Computed values

Crystal & Symmetry & System & Functional & Remark & Result \\
\hline
orthorhombic CaN$_{6}$ & Fddd, orthorhombic & P at the N position, Wyckoff position 16g (0.12, 0.12, 0.5), in equilibrium with the host's decomposition products & r²SCAN with HSE06 band edges & - & formation energy E$_{f}$ of the defect with charge +1 for a Fermi level at the top of the valence band 4.09 eV; formation energy E$_{f}$ of the defect with charge 0 for a Fermi level at the top of the valence band 4.94 eV; formation energy E$_{f}$ of the defect with charge -1 for a Fermi level at the top of the valence band 7.92 eV; formation energy E$_{f}$ of the defect with charge -2 for a Fermi level at the top of the valence band 11.53 eV \\
ThCr2Si2-type BaRu2As2 & I4/mmm & dilute Cu solute & r2SCAN & it replaces Ru & ΔH$_{soln}$ (at solute saturation) 0.41 eV; change in volume on solute incorporation -2.8 Å³ per solute atom \\
InAl2As3 & Cc & Si on Al's site, site 4a at 0.0 0.42 1, in the growth that favours it most & r²SCAN+rVV10 with HSE06 band edges & further charges may be stable & formation energy E$_{f}$ of the defect with charge +1 for a Fermi level at the top of the valence band -0.62 eV; formation energy E$_{f}$ of the defect with charge -1 for a Fermi level at the top of the valence band 3.39 eV \\
monoclinic ordered In$_{0.25}$Al$_{0.75}$N (10$\bar{1}$) & Cm, monoclinic & N-terminated, with 2 Al, N and InAlN$_{2}$ beneath, from the bulk band edges & r2SCAN & - & ionization energy 6.24 eV \\
monoclinic Zr$_{2}$HfCa$_{3}$N$_{6}$ (100) & C2/m, monoclinic & N-terminated, with CaZr, N, N and CaHf beneath & r2SCAN & - & vertical relaxation of surface nitrogen (negative towards the centre of the slab) -0.11 angstrom \\
SrMg2As2 & P-3m1 & La on Sr's site, in the growth that favours it most & r²SCAN+rVV10 with HSE06 band edges & further charges may be stable & defect formation energy with E$_{F}$ halfway between the VBM and CBM -0.49 eV \\
HfNb8 & C2/m & (310) surface, ending in HfNb8 over HfNb8 & r2SCAN & - & surface energy γ 2.14 J/m2 \\
PdP2 & C2/c & (001) surface, ending in half a plane of Pd over P & r2SCAN & - & vertical relaxation of surface palladium (negative towards the centre of the slab) -0.48 angstrom \\
Ta2NbMoB4 & Amm2 & (001) surface, ending in 2 Ta over 2 B and, on the other side, ending in NbMo over 2 B & r2SCAN & - & avg. surface energy γ$_{s}$ 3.66 J/m2; average of the principal surface stresses (mean of both faces, tension positive) 4.9 N/m \\
cuprite Cu$_{2}$O & - & H in an interstitial position neighboring H in an interstitial position & HSE06 & - & pair binding energy for (H$_{\mathrm{i}}$-H$_{\mathrm{i}}$)$^{+}$ from H$_{\mathrm{i}}^{0}$ + H$_{\mathrm{i}}^{+}$ (positive = bound) 0.74 eV; pair binding energy for (H$_{\mathrm{i}}$-H$_{\mathrm{i}}$)$^{0}$ from H$_{\mathrm{i}}^{0}$ + H$_{\mathrm{i}}^{0}$ (positive = bound) 1.19 eV \\
rhombohedral B$_{6}$C & R$\bar{3}$m, rhombohedral & neutral B-site vacancy, Wyckoff site 18h, x = 0.11, y = 0.89, z = 0.39, boron-rich growth & r2SCAN & - & defect formation energy (no ionic relaxation) 4.42 eV \\
rhombohedral Bi$_{2}$Te$_{3}$ & - & Zr at the Bi position & r²SCAN+rVV10 with HSE06 band edges & further charges may be stable & (+/0) donor level above the valence band 0.85 eV; (+/0) donor level below the conduction band 0.00 eV \\
InF2 & C2/c & (100) surface, ending in half a plane of In over F, from the bulk band edges & HSE06 & - & ionization energy 5.19 eV \\
Ca3InP3 & Pnma & O on P's site, site 4c at 0.1 0.25 0.89 & HSE06 & - & (+/−) transition level above the valence band 0.70 eV; (+/−) transition level below the conduction band 0.98 eV \\
orthorhombic Cd$_{2}$HgS$_{3}$ & Cmc2$_{1}$, orthorhombic & N at the S position, Wyckoff site 8b, x = 0.17, y = 0.34, z = 0.12, growth conditions minimizing the defect formation energy & r²SCAN+rVV10 with HSE06 band edges & - & formation energy E$_{f}$ of the defect with charge +2 for a Fermi level at the top of the valence band 3.83 eV; formation energy E$_{f}$ of the defect with charge -1 for a Fermi level at the top of the valence band 4.85 eV \\
wurtzite BeO & - & vacancy-assisted diffusion of substitutional Ga on Be sites, 1- charge state & r2SCAN & this method missed its lab check & migration barrier in the (0 0 1) plane 1.81 eV \\